crystal  space group  method  result
AgCrF₃  P1̄  r2SCAN+U  density 5.33 g/cm³
LaRe4As12  Im-3  DFT (r2SCAN)  density 8.99 g/cm³; energy above competing phases 91 meV/atom; cohesive energy 4.24 eV/atom; states at Fermi level 0.51 per eV per atom